## a free-standing (001) film of 6 cation layers cut from monoclinic (P21/c) ZrO2, with 1 HCl taken up on each face per 27 Å² cell
r2SCAN+rVV10 results
remark: the same calculation in HSE06 missed its lab check; sensitive to the arrangement of H; the k-mesh can miss a band edge
ionization energy from the bulk VBM at the surface with the higher vacuum level: 7.66 eV
IE from the bulk valence band edge (lower-E_vac face): 7.62 eV